Simulation summary

formula, symmetry, system, functional, mean outward shift of the defect site's first shell of neighbours [Å], largest shift of a host atom [Å]
LiPS3, C2/m, "neutral point defect S_Li, supercell size: 30 atoms", DFT-PBE, 0.022, 0.401